{"compound": "zinc-blende GaP", "space_group": "F-43m, no. 216", "system": "Va(Ga)–Va(P), net charge -2 e", "method": "DFT (r2SCAN)", "remark": "such values missed their lab check, which had only other elements; one k-point can split like atoms by about 0.3 eV", "Ga 2p BE(defective) − BE(pristine), initial state only, 2-atom mean for the lower-valued of 2 kinds of site at 4.0 Å from the defect centre [eV]": -0.82, "initial-state Ga 2p core-level binding energy shift relative to the pristine crystal, averaged over 2 atoms at 4.0 Å from the defect center (higher value of 2 inequivalent site types at that distance) [eV]": -0.71, "Ga 2p initial-state CLS (binding-energy scale, perfect-crystal reference) of one atom at a distance of 4.7 Å from the defect centre [eV]": -0.76, "initial-state Ga 2p core-level binding-energy shift relative to the perfect crystal, averaged over 2 atoms 4.8 Å from the defect center [eV]": -0.75}